Simulation summary

[HSE] WTiO4 in P21, (001) surface, 5.1 Å film (remark: doubtful: it includes the strain energy of another functional's geometry): surface energy = 1.19 J/m2
[GGA-PBEsol] cinnabar-type mercury selenide, Zr_Hg defect, on 1 of 12 sublattice sites: lattice constant a = 4.140 Å, lattice constant c = 9.996 Å, mean distance from the doped site to its 2 nearest neighbours = 2.605 Å, change in volume per atom = 0.564 %